DFT results

crystal  system  method  remark  ¹⁷O quadrupolar coupling constant C_Q [MHz]
amorphous InGaZnO$_4$ with a low mass density of 5.24 g cm⁻³  O atom (bonded to 2 In and 1 Zn at 1.97 to 2.13 Å), melt-quench model no. 7, without defects  LAK on r2SCAN geometries  such values missed their lab check; a learned potential made the glass  4.02